Simulation summary

ThNi2P2 in P4/nmm | GGA-PBEsol | DOS near E_F (about ±0.2 eV) 0.452 states/eV per atom | polycrystalline shear modulus in the Voigt-Reuss-Hill approximation 80.08 GPa | VRH Young's modulus 209.0 GPa | second-order elastic constant C11 264.9 GPa | second-order elastic constant C12 131.0 GPa | second-order elastic constant C13 133.9 GPa
RhPtAl2 in P4/mmm | LAK | DOS near E_F (about ±0.2 eV) 0.381 states/eV per atom | average Fermi velocity 6.447 10⁵ m/s